* tetragonal ZrGa2Al (I-4m2), (100) surface, 7.7 Å film: r2SCAN surface energy 1.64 J/m²
* ZrMoGe (Pnma), (001) surface, 8.3 Å film: PET-OMat-S (machine-learned potential) surface energy 2.06 J/m²
* orthorhombic ordered Ta0.25Nb0.75O2 (Immm), (001) surface, 10.5 Å film: optPBE-vdW (remark: doubtful: it includes the strain energy of another functional's geometry) surface energy 1.16 J/m²
* RhInBi (F-43m), (110) surface, 16.0 Å film: SG4 (remark: doubtful: it includes the strain energy of another functional's geometry) surface energy 0.87 J/m²
* PdNiTe (Pnma), (010) surface, 9.4 Å film: PET-OMat-S (machine-learned potential) surface energy 0.71 J/m²
* Nb3Al2 (P4/mbm), (100) surface, 13.9 Å film: r2SCAN+SOC (remark: doubtful: it includes the strain energy of another functional's geometry) surface energy 2.64 J/m²
* cubic SrLaAuGe (F-43m), (110) surface, 10.6 Å film: HISS+SOC (remark: doubtful: it includes the strain energy of another functional's geometry) surface energy 0.67 J/m²
* Sc2GaSn3 (I41/amd), (001) surface, 7.5 Å film: HSE06 (remark: doubtful: it includes the strain energy of another functional's geometry) surface energy 1.03 J/m²
* Ba5P4 (Cmce), (001) surface, 8.3 Å film: HSE06 surface energy 0.39 J/m²
* ScRhAu2 (I4/mmm), (100) surface, 3.9 Å film: SevenNet-0 (machine-learned potential) surface energy 1.20 J/m²
* monoclinic HfNb2MoC4 (C2/m), (010) surface, 6.3 Å film: PET-MAD-S 1.6 (machine-learned potential) surface energy 3.21 J/m²
* CsCl-type LaTl (Pm-3m), (110) surface, 5.5 Å film: r2SCAN surface energy 0.75 J/m²
* rhombohedral SrZnO2 (R-3m), (11-20) surface, 7.6 Å film: PBEsol surface energy 0.54 J/m²
* TaPt2Pd (Pmmn), (100) surface, 13.6 Å film: HISS (remark: doubtful: it includes the strain energy of another functional's geometry) surface energy 2.10 J/m²
* cubic AuSnBi (F-43m), (110) surface, 12.1 Å film: vdW-DF-C09 surface energy 0.72 J/m²
* HfVAu4 (P4/mmm), (101) surface, 12.8 Å film: HSE06 (remark: doubtful: it includes the strain energy of another functional's geometry) surface energy 1.58 J/m²
* orthorhombic BaMgAuGa2 (Imm2), (100) surface, 6.7 Å film: HISS+SOC (remark: doubtful: it includes the strain energy of another functional's geometry) surface energy 0.85 J/m²
* rhombohedral HgZnSSe (R3m), (11-20) surface, 6.0 Å film: PET-OMAD-S (machine-learned potential) surface energy 0.25 J/m²
* orthorhombic MgZr3Pt2PdAl2 (Amm2), (010) surface, 6.2 Å film: LDA (remark: doubtful: it includes the strain energy of another functional's geometry) surface energy 2.41 J/m²
* ZrTi3Ge2 (I4mm), (100) surface, 5.6 Å film: PBEsol surface energy 2.22 J/m²
* orthorhombic AuSn4Sb3 (Pmn21), (110) surface, 12.0 Å film: r2SCAN surface energy 0.39 J/m²
* hexagonal CsVCl3 (P63/mmc), (11-20) surface, 10.8 Å film: HSEsol (remark: not the ground state; doubtful: it includes the strain energy of another functional's geometry) surface energy 0.16 J/m²
* cubic CsVCl6 (F-43m), (110) surface, 14.2 Å film: LDA (remark: doubtful: it includes the strain energy of another functional's geometry) surface energy 0.09 J/m²
* C1b NiMnSb, (110) surface, 4.1 Å film: MACE-MPA-0 (machine-learned potential) surface energy 1.06 J/m²
* MgHN (Ama2), (110) surface, 5.3 Å film: r2SCAN surface energy 1.08 J/m²
* tetragonal Rb2PdH2 (I4/mmm), (100) surface, 10.6 Å film: HSE06 (remark: doubtful: it includes the strain energy of another functional's geometry) surface energy 0.50 J/m²
* orthorhombic KCO2H (Cmcm), (010) surface, 10.2 Å film: HSE06 surface energy 0.25 J/m²
* hexagonal Nb2CuAl3 (P63/mmc), (10-10) surface, 13.3 Å film: r2SCAN+rVV10 surface energy 2.48 J/m²
* Sr4Pt2Au (R-3m), (10-11) surface, 8.8 Å film: HSE06 (remark: doubtful: it includes the strain energy of another functional's geometry) surface energy 0.47 J/m²
* monoclinic V5Mo2 (C2/m), (100) surface, 9.0 Å film: vdW-DF2 (remark: doubtful: it includes the strain energy of another functional's geometry) surface energy 2.47 J/m²
* TiV3 (P4/nmm), (100) surface, 8.9 Å film: MEAM (force field) surface energy 2.79 J/m²
* tetragonal Nb5AlSn2 (I4/mcm), (101) surface, 9.2 Å film: HSE06 (remark: doubtful: it includes the strain energy of another functional's geometry) surface energy 1.96 J/m²